{"formula": "ordered Mg0.5Zn0.5SiO3", "sg": "P3m1", "xc": "DFT-r2SCAN", "volumetric mass density [g cm⁻³]": 4.243, "mean distance to the closest neighbouring atom [Å]": 1.773, "a-axis lattice constant [Å]": 3.091, "cell parameter along the c axis [Å]": 11.44, "average of the 6 shortest interatomic distances from the Mg site [Å]": 2.095}
{"formula": "In3B5N5As3", "sg": "P3m1", "xc": "r²SCAN+rVV10", "volumetric mass density [g cm⁻³]": 5.599, "mean distance to the closest neighbouring atom [Å]": 1.985, "a-axis lattice constant [Å]": 2.930, "cell parameter along the c axis [Å]": 27.65, "d_avg (In site to first-shell neighbours) [Å]": 2.649}
{"formula": "IrO2", "sg": "Pa-3", "case": "+1.5% biaxial strain in the (001) plane", "xc": "DFT-r2SCAN", "volumetric mass density [g cm⁻³]": 12.44, "mean distance to the closest neighbouring atom [Å]": 2.009, "shortest Ir–neighbor distance in the first coordination shell [Å]": 2.009, "longest Ir–neighbour distance in the first coordination sphere [Å]": 2.023, "strain along the (001) plane normal [%]": -1.388, "experiment": "unstrained IrO2 (tetragonal, P42/mnm): density 11.66 g/cm³"}
{"formula": "Ti3O", "sg": "R32", "xc": "DFT-PBEsol", "volumetric mass density [g cm⁻³]": 5.000, "mean distance to the closest neighbouring atom [Å]": 2.052, "a-axis lattice constant [Å]": 5.082, "cell parameter along the c axis [Å]": 28.44, "average of the 2 shortest interatomic distances from the Ti site [Å]": 2.053}
{"formula": "ErCsTe2", "sg": "R-3m", "xc": "DFT-PBEsol", "volumetric mass density [g cm⁻³]": 6.073, "mean distance to the closest neighbouring atom [Å]": 3.241, "a-axis lattice constant [Å]": 4.472, "cell parameter along the c axis [Å]": 26.30, "average of the 3 shortest interatomic distances from the Te site [Å]": 3.071}
{"formula": "AuGaSnSe4", "sg": "I-4", "xc": "DFT-HSE06", "volumetric mass density [g cm⁻³]": 6.178, "mean distance to the closest neighbouring atom [Å]": 2.473, "a-axis lattice constant [Å]": 5.830, "cell parameter along the c axis [Å]": 11.09, "average of the 4 shortest interatomic distances from the Au site [Å]": 2.618}
{"formula": "Co4MoTi3", "sg": "R-3m", "xc": "DFT-PBEsol", "volumetric mass density [g cm⁻³]": 7.721, "mean distance to the closest neighbouring atom [Å]": 2.521, "a-axis lattice constant [Å]": 4.169, "cell parameter along the c axis [Å]": 20.38, "average of the 14 shortest interatomic distances from the Mo site [Å]": 2.719}
{"formula": "Al5Co2Mn", "sg": "I4/mmm", "xc": "DFT-PBEsol", "volumetric mass density [g cm⁻³]": 5.021, "mean distance to the closest neighbouring atom [Å]": 2.484, "a-axis lattice constant [Å]": 3.848, "cell parameter along the c axis [Å]": 13.75, "average of the 12 shortest interatomic distances from the Mn site [Å]": 2.734}
{"formula": "MgHF", "sg": "Ima2", "xc": "DFT-HSE06", "volumetric mass density [g cm⁻³]": 2.318, "mean distance to the closest neighbouring atom [Å]": 1.959, "a-axis lattice constant [Å]": 6.065, "b [Å]": 6.478, "cell parameter along the c axis [Å]": 6.465}
{"formula": "Be2Sn3Se3Te2", "sg": "R3m", "case": "at 4 GPa", "xc": "DFT-r2SCAN", "volumetric mass density [g cm⁻³]": 6.159, "mean distance to the closest neighbouring atom [Å]": 2.608, "average of the 6 shortest interatomic distances from the Sn site [Å]": 3.024}
{"formula": "Ga6TeSSe", "sg": "Cm", "xc": "DFT-PBEsol", "volumetric mass density [g cm⁻³]": 5.787, "mean distance to the closest neighbouring atom [Å]": 2.668, "a-axis lattice constant [Å]": 11.91, "b [Å]": 3.840, "cell parameter along the c axis [Å]": 8.250, "interaxial angle β in the conventional cell [deg]": 92.86}
{"formula": "PbVO3", "sg": "P21/m", "xc": "DFT-PBEsol", "volumetric mass density [g cm⁻³]": 6.932, "mean distance to the closest neighbouring atom [Å]": 1.881, "a-axis lattice constant [Å]": 6.199, "b [Å]": 3.778, "cell parameter along the c axis [Å]": 6.544, "interaxial angle β in the conventional cell [deg]": 106.9}